DFT results

HSE06 on r²SCAN geometries gives the 24 In atoms in am-InGaZnO4 (no defects, quench #1) (remark: such values missed their lab check, which had only other elements; a learned potential made the glass) a mean size of the quadrupole coupling C_Q of ¹¹⁵In (over all) of 226 MHz, a mean size of the quadrupole coupling C_Q of ¹¹⁵In (over the 16 bonded to 5 O) of 249 MHz and a mean size of the quadrupole coupling C_Q of ¹¹⁵In (over the 8 bonded to 6 O) of 180 MHz.
r2SCAN predicts that the 36 In atoms in a-In–Ga–Zn–O with cation ratio In:Ga:Zn = 2:1:1 (no defects, quench #1) (remark: such values missed their lab check, which had only other elements; a learned potential made the glass) has a mean size of the quadrupole coupling C_Q of ¹¹⁵In (over all) of 200 MHz, a mean size of the quadrupole coupling C_Q of ¹¹⁵In (over the 24 bonded to 5 O) of 206 MHz and a mean size of the quadrupole coupling C_Q of ¹¹⁵In (over the 11 bonded to 6 O) of 188 MHz.
LAK on r²SCAN geometries predicts that the 60 In atoms in a-In–Ga–Zn–O with cation ratio In:Ga:Zn = 10:1:1 (no defects, quench #1) (remark: such values missed their lab check, which had only other elements; a learned potential made the glass) has a mean size of the quadrupole coupling C_Q of ¹¹⁵In (over all) of 189 MHz, a mean size of the quadrupole coupling C_Q of ¹¹⁵In (over the 30 bonded to 5 O) of 197 MHz and a mean size of the quadrupole coupling C_Q of ¹¹⁵In (over the 29 bonded to 6 O) of 175 MHz.
LAK on r²SCAN geometries gives the 28 In atoms in a-In–Ga–Zn–O with cation ratio In:Ga:Zn = 2:2:1 (no defects, quench #2) (remark: such values missed their lab check, which had only other elements; a learned potential made the glass) a mean size of the quadrupole coupling C_Q of ¹¹⁵In (over all) of 205 MHz, a mean size of the quadrupole coupling C_Q of ¹¹⁵In (over the 14 bonded to 5 O) of 210 MHz and a mean size of the quadrupole coupling C_Q of ¹¹⁵In (over the 11 bonded to 6 O) of 189 MHz.
LAK on r²SCAN geometries predicts that the 7 In atoms in a-In–Ga–Zn–O with cation ratio In:Ga:Zn = 1:3:6 (no defects, quench #3) (remark: such values missed their lab check, which had only other elements; a learned potential made the glass) has a mean size of the quadrupole coupling C_Q of ¹¹⁵In (over all) of 236 MHz and a mean size of the quadrupole coupling C_Q of ¹¹⁵In (over the 5 bonded to 5 O) of 236 MHz.
LAK on r²SCAN geometries predicts that the 24 In atoms in a-In–Ga–Zn–O with cation ratio In:Ga:Zn = 2:1:3 (no defects, quench #1) (remark: such values missed their lab check, which had only other elements; a learned potential made the glass) has a mean size of the quadrupole coupling C_Q of ¹¹⁵In (over all) of 195 MHz, a mean size of the quadrupole coupling C_Q of ¹¹⁵In (over the 5 bonded to 5 O) of 218 MHz and a mean size of the quadrupole coupling C_Q of ¹¹⁵In (over the 18 bonded to 6 O) of 189 MHz.
r2SCAN predicts that the 40 In atoms in a-In–Ga–Zn–O with cation ratio In:Ga:Zn = 5:1:3 (no defects, quench #2) (remark: such values missed their lab check, which had only other elements; a learned potential made the glass) has a mean size of the quadrupole coupling C_Q of ¹¹⁵In (over all) of 196 MHz, a mean size of the quadrupole coupling C_Q of ¹¹⁵In (over the 16 bonded to 5 O) of 216 MHz and a mean size of the quadrupole coupling C_Q of ¹¹⁵In (over the 23 bonded to 6 O) of 179 MHz.
r²SCAN with semicore states predicts that the 28 In atoms in a-In–Ga–Zn–O with cation ratio In:Ga:Zn = 2:1:2 (no defects, quench #4) (remark: such values missed their lab check, which had only other elements; a learned potential made the glass) has a mean size of the quadrupole coupling C_Q of ¹¹⁵In (over all) of 209 MHz, a mean size of the quadrupole coupling C_Q of ¹¹⁵In (over the 14 bonded to 5 O) of 222 MHz and a mean size of the quadrupole coupling C_Q of ¹¹⁵In (over the 13 bonded to 6 O) of 196 MHz.
r2SCAN predicts that the 18 In atoms in a-In–Ga–Zn–O with cation ratio In:Ga:Zn = 1:1:2 (no defects, quench #5) (remark: such values missed their lab check, which had only other elements; a learned potential made the glass) has a mean size of the quadrupole coupling C_Q of ¹¹⁵In (over all) of 224 MHz, a mean size of the quadrupole coupling C_Q of ¹¹⁵In (over the 11 bonded to 5 O) of 236 MHz and a mean size of the quadrupole coupling C_Q of ¹¹⁵In (over the 6 bonded to 6 O) of 220 MHz.
HSE06 on r²SCAN geometries predicts that the 18 In atoms in a-In–Ga–Zn–O with cation ratio In:Ga:Zn = 1:2:1 (no defects, quench #1) (remark: such values missed their lab check, which had only other elements; a learned potential made the glass) has a mean size of the quadrupole coupling C_Q of ¹¹⁵In (over all) of 205 MHz, a mean size of the quadrupole coupling C_Q of ¹¹⁵In (over the 10 bonded to 5 O) of 228 MHz and a mean size of the quadrupole coupling C_Q of ¹¹⁵In (over the 8 bonded to 6 O) of 177 MHz.